Simulation summary

We ran r2SCAN+rVV10 on ordered InSe0.75S0.25 in #186 and found that its bulk modulus is 29 GPa.
We ran r2SCAN+rVV10 on SiNF in #31 and found that its bulk modulus is 82 GPa.
When ordered Sr0.5Ca0.5Si in #38 is calculated with r²SCAN, the bulk modulus is 50 GPa.
We ran r2SCAN+rVV10 on Cs2Ce2S5 in #64 and found that its bulk modulus is 44 GPa.
When Rh2GeSb in #31 is calculated with r²SCAN, the bulk modulus is 162 GPa.
When Al2(SeO3)3 in #176 is calculated with r²SCAN, the bulk modulus is 43 GPa.
We ran r2SCAN+rVV10 on VTe in #129 and found that its bulk modulus is 26 GPa.
When ScRuSb2 in P4/nmm is calculated with r²SCAN, the bulk modulus is 92 GPa.
We ran r²SCAN on TiNb2Pt in #40 and found that its bulk modulus is 205 GPa.
When Fe6Ge2Si in #189 is calculated with r²SCAN, the bulk modulus is 175 GPa.
We ran r²SCAN on La2AgZn4Ge3 in #115 and found that its bulk modulus is 83 GPa.
We ran r²SCAN on Mg6PdO8 in #225 and found that its bulk modulus is 147 GPa.
When LaMg2As2 in #164 is calculated with r²SCAN, the bulk modulus is 66 GPa.
When Ni2HfGa in #194 is calculated with r²SCAN, the bulk modulus is 174 GPa.
We ran r²SCAN on Hf2Ir in #227 and found that its bulk modulus is 167 GPa.
We ran r2SCAN+rVV10 on tolbachite (CuCl2) and found that its bulk modulus is 23 GPa.
When PdTeO3 in #11 is calculated with r2SCAN+rVV10, the bulk modulus is 42 GPa.
We ran r²SCAN on CaYRh2In4 in #38 and found that its bulk modulus is 85 GPa.
When NbTeO5 in #1 is calculated with r²SCAN, the bulk modulus is 111 GPa.
We ran r²SCAN on NbAsO4 in Pna21 and found that its bulk modulus is 66 GPa.
When Sr2Fe(PO4)3 in #15 is calculated with r2SCAN+U, the bulk modulus is 65 GPa.
We ran r²SCAN on TiMoB3 in #63 and found that its bulk modulus is 291 GPa.
When Pd2CuSn4 in #166 is calculated with r²SCAN, the bulk modulus is 93 GPa.
When TbFe2B2 in #139 is calculated with r²SCAN, the bulk modulus is 137 GPa.